First-principles data

tetragonal Hf₂Pt₃ (#139) by AM05 -> average volume per atom 17.1 A^3/atom
orthorhombic HfNb₃CN₃ (#38) by r²SCAN+SOC (remark: doubtful: it includes the strain energy of another functional's geometry) -> ΔHf -1.24 eV per atom